Computed values

When vanadium dioxide(R) (uniaxial [110] strain of -1.5%) is calculated with r2SCAN, the net magnetic moment μ is 0.33 μ_B/atom.

When Cs2FeBrF6 in I4/mmm (+2.4% uniaxial strain along [110]) is calculated with HSE12, the net magnetic moment μ is 0.50 μ_B/atom.

We ran HSE06 on Ag4Cu4Co in I4/mmm, #139 (remark: not the ground state) and found that its net magnetic moment μ is 0.22 μ_B/atom.

We ran r2SCAN on Ga2Ni4GdLa in P-6m2, #187 (at a pressure of 4 GPa) and found that its net magnetic moment μ is 0.90 μ_B/atom.

When D019 Co3W in P63/mmc, #194 (under biaxial strain of +1.6% in the (10-10) plane) is calculated with r2SCAN, the net magnetic moment μ is 0.48 μ_B/atom.

We ran HSEsol on Ti3Si in Fm-3m, #225 and found that its net magnetic moment μ is 0.47 μ_B/atom.

When Co2LaP in Cmmm, #65 is calculated with PBEsol, the net magnetic moment μ is 0.04 μ_B/atom.

We ran SOGGA on AlRe2V3 in P4/mmm, #123 and found that its net magnetic moment μ is 0.20 μ_B/atom.

We ran PBEsol on VMnRbF6 in P312, #149 (constrained to the KMnVF6 lattice) and found that its net magnetic moment μ is 0.78 μ_B/atom.

When Ni2CoTiGe2 in P4mm, #99 is calculated with HSE12s, the net magnetic moment μ is 0.62 μ_B/atom.

When Bi2FeScO6 in P4/mmm (on the lattice of Bi2FeAlO6) is calculated with PBEsol, the net magnetic moment μ is 0.13 μ_B/atom.

When Co7Mo6 μ phase is calculated with HLE17, the net magnetic moment μ is 0.91 μ_B/atom.

We ran r2SCAN on Ga2Co3Ni3 in Pmmm, #47 (under biaxial strain of +3.6% in the (001) plane) and found that its net magnetic moment μ is 0.70 μ_B/atom.

When CoFeSc4 in P4/mmm, #123 is calculated with OFR2, the net magnetic moment μ is 0.13 μ_B/atom.

When MnB2GeO6 in R-3, #148 ((10-11)-layered antiferromagnetic order) is calculated with HISS, the net magnetic moment μ is 0.00 μ_B/atom.

When Al6Eu2CaGe6 in P-31m, #162 is calculated with PBEsol, the net magnetic moment μ is 0.91 μ_B/atom.

Experimentally, Fe3Se4 (C2/m) has a saturation moment per atom of 0.0986 μB (ordered NiAs type). When triiron tetraselenide in C2/m, #12 is calculated with LAK, the net magnetic moment μ is 0.68 μ_B/atom.

We ran PBEsol on Ni5Pt4Ru2Fe2 in Cm, #8 and found that its net magnetic moment μ is 0.66 μ_B/atom.

When vanadium monoselenide in P63/mmc, #194 is calculated with PBEsol (remark: not the ground state), the net magnetic moment μ is 1.02 μ_B/atom.

We ran r²SCAN+D3(BJ) on C6H14Cl4CoAs2 in P21/c, #14 and found that its net magnetic moment μ is 0.11 μ_B/atom.

We ran HSE06 on TaFeSr2O6 in P4/mmm, #123 and found that its net magnetic moment μ is 0.50 μ_B/atom.

In the lab, unstrained Ni (fcc, Fm-3m) shows a saturation moment per atom of 0.61 μB (298 K). We ran r²SCAN+SOC on hcp Ni in P63/mmc (+1.5% shear strain between [0001] and [1-100]) and found that its net magnetic moment μ is 0.70 μ_B/atom.

When AlMnNb in P63/mmc, #194 (ferromagnetically ordered) is calculated with PBEsol, the net magnetic moment μ is 0.66 μ_B/atom.

We ran BEEF-vdW on Pd9Mn7 in I4/mmm, #139 (at a pressure of 12 GPa) (remark: not the ground state) and found that its net magnetic moment μ is 1.94 μ_B/atom.

We ran PBEsol on RuCrP in Pnma, #62 (under biaxial strain of +2.4% in the (001) plane) and found that its net magnetic moment μ is 0.00 μ_B/atom.

We ran LDA on Fe2MnScC in P4/mmm, #123 and found that its net magnetic moment μ is 0.35 μ_B/atom.

When Pd2Co5Mn3 in P3m1, #156 is calculated with PBEsol, the net magnetic moment μ is 0.55 μ_B/atom.

We ran HSE06 on Mg2MnCdSeTe3 in Pm (on the lattice of Mg2CdHgSeTe3) and found that its net magnetic moment μ is 0.62 μ_B/atom.

We ran PBEsol on Ni2Pd3Fe in Cmmm, #65 and found that its net magnetic moment μ is 0.92 μ_B/atom.

When DyCsO2 in R-3m, #166 is calculated with r2SCAN, the net magnetic moment μ is 1.25 μ_B/atom.

We ran HSE06 on GaGdO3 in Cmcm and found that its net magnetic moment μ is 1.40 μ_B/atom.

When Ga3Fe5 in Cmmm, #65 is calculated with PBEsol, the net magnetic moment μ is 0.96 μ_B/atom.